Simulation summary

monoclinic CoInO4 (space group P2_1/c, no. 14) was studied in SevenNet-l3i5 (machine-learned potential) (remark: without LO-TO splitting), where its highest optical phonon frequency at Γ equals 613 cm⁻¹. Within r2SCAN meta-GGA, orthorhombic Nb5Ge (space group Cmmm, no. 65) is found to have a density of states within about 0.4 eV of the Fermi energy of 0.807 states/eV per atom and a highest zone-center phonon frequency of the computed cell of 250.9 cm⁻¹.